- Ba on an AlAs(110) substrate: r2SCAN with HSE06 band edges (remark: this method failed a lab check: a barrier's change between two contacts on one III–V crystal; this method failed a lab check: a barrier's change between two nitrides or other such compounds on Si or Ge) n-SBH 0.64 eV, p-SBH 1.35 eV
- YbSi2(10-11)/AlAs(110) Schottky contact: r2SCAN+rVV10 with HSE06 band edges (remark: this method failed a lab check: a barrier's change between two metals on one substrate) n-SBH 1.19 eV, p-SBH 0.79 eV
- YSi(010)/triclinic HfZrO4(110) [baddeleyite (110)] Schottky contact: r2SCAN+rVV10 with HSE06 band edges (remark: this method failed a lab check: a barrier's change between two metals on one substrate) n-SBH 0.73 eV, p-SBH 4.64 eV
- Al_Si at the Pt2Si(001)/Si(001) interface, sheet concentration of 1.69×10¹⁴ atoms/cm²: DFT-HSE06 (remark: the contact is strongly strained; an idealized interface; the same calculation in r2SCAN failed its lab check) energy difference ΔE for Si-site substitution in bulk-like Si, measured from the main interface site 1.48 eV, energy at the substitutional site in the third Si atomic layer relative to the main interface site 0.94 eV, energy of the Si-site substitutional defect in the first atomic layer on the Pt2Si side, relative to the primary interface site 0.00 eV, energy for Si-site substitution in the Pt2Si interior with respect to the main interfacial site -0.01 eV